Calculated properties

Formula & Space group & Case & Theory & Remark & Result \\
\hline
In$_{2}$Al$_{2}$NP$_{3}$ & Pmm2, #25 & ε_[010] = -1.5%, uniaxial & DFT (PBEsol) & - & volume 19.7 Å³/atom \\
VRh & Pmma, #51 & - & HSE03 & without LO-TO splitting & top optical phonon 266 cm-1 \\
Y2PdSi & Amm2 & - & DFT (r2SCAN) & - & electron-phonon coupling constant λ 0.275; electrons' mean free path at 300 K 5.927 nm \\
K3BAsP & Cc & - & MACE-MPA-0 (machine-learned potential) & - & energy of formation -0.39 eV/atom \\
InAlPSb & Pmm2 & at 0.5 GPa & PET-MAD-S 1.6 (machine-learned potential) & - & mean lattice thermal conductivity at 300 K 19.37 W/(m K); mean lattice thermal conductivity at 300 K with a single isotope of each element 19.55 W/(m K) \\
SnB$_{2}$TiO$_{6}$ & R-3, #148 & - & DFT (PBEsol) & - & calculated band gap 1.90 eV \\
Mg$_{3}$STe$_{2}$ & P-3m1, #164 & +1% (10-10) biaxial strain & hybrid DFT (HSE06) & - & calculated smallest direct gap 1.882 eV; energy relative to the unstrained cell 1.625 meV/atom; mean in-plane stress, positive in tension 1.110 GPa \\
TaNbCuAl$_{3}$ & R3m, #160 & ε_[1-100] = -1%, uniaxial & HISS & - & volume 14.8 Å³/atom \\